Calculated properties

| Compound | Space group | System | Method | Energy of hydrolysis to AsH3 [eV per H₂O] |
|---|---|---|---|---|
| orthorhombic AlCa₃As₃ | Pnma, No. 62 | anion: As | r²SCAN+rVV10 | -1.40 |